We ran r2SCAN on a Zn atom (neighbours O at 1.95, 1.98, 1.99 and 2.09 Å; nearest metal Zn at 2.81 Å; 2.42 Å from the defect) at interstitial H (charge +1; as a hydroxyl; nearest metals Zn at 2.4 Å, Zn at 2.5 Å, Zn at 2.5 Å, Zn at 2.6 Å and Zn at 2.6 Å) in amorphous Ga-Zn oxide (Ga:Zn = 1:5) (remark: such values missed their lab check; a learned potential made the glass) and found that its ⁶⁷Zn C_Q is 23.3 MHz and its ηQ is 0.50.